First-principles data

crystal; space group; method; remark; magnetic moment [μB/atom]
rhombohedral molybdenum disulfide; -; HSE06+D3; -; 0.00
Hf5Ge3Si; No. 193; r2SCAN; -; 0.00
Cd4(SH)S3Br; P21/m; r2SCAN+rVV10; -; 0.00
Cd7Ag2S8; No. 119; r2SCAN+rVV10; -; 0.00
PbTiSnO6; P-1; r2SCAN+rVV10; -; 0.00
CuAg2PSe4; No. 82; r2SCAN; -; 0.00
Sc2Te2Se; No. 166; r2SCAN+rVV10; -; 0.00
TiAu2Te6; No. 162; r2SCAN+D4; -; 0.00
Re3CrN2; No. 38; r2SCAN; -; 0.00
KGe2N3; No. 36; r2SCANh; -; 0.00
Al3FeAc4O12; No. 229; r2SCAN; -; 0.00
L21 SnHfNi2; -; r2SCAN; -; 0.00
PdMg2O4; No. 1; r2SCAN; -; 0.00
Ga5As4; No. 119; r2SCAN+rVV10; -; 0.00
CuCaBaH5; No. 40; r2SCAN+rVV10; -; 0.00
MnPbTeO6; No. 149; r2SCAN+U; -; 0.00
Al3Ta5C; No. 193; r2SCAN; -; 0.00
Na2LiSi2B6; P-3m1; r2SCAN; -; 0.00
Cs7AsTe2; No. 194; r2SCAN+rVV10; -; 0.00
Sr4CaSi3; I4/mcm; r2SCAN; -; 0.00
Mo3Ni2Na2O12; No. 19; r2SCAN+U; the magnetic order is undecided; 0.00
Y11MnGa20O48; C2; r2SCANh; the magnetic order is undecided; 0.05
Ru4HgTl3O14; No. 166; r2SCAN; the magnetic order is undecided; 0.20
KSr2TiTa3Ru8Sn4; P4/mmm; r2SCAN+rVV10; -; 0.00
Nb7C6; R-3m; r2SCAN; -; 0.00
GaFe2Te; No. 194; PBEsol; the magnetic order is undecided; 0.00
Mo3SeF24; No. 225; r2SCAN+D3; -; 0.00
ordered CdTe0.75Se0.25; No. 215; r2SCAN+rVV10; -; 0.00
HfAg2I2Cl4; No. 2; r2SCAN+rVV10; -; 0.00
WOS; No. 160; r2SCAN+D4; -; 0.00
Ga7Zn4Ca3; No. 71; r2SCAN; -; 0.00
Mn10Cr3Si5; No. 107; r2SCAN; -; 0.18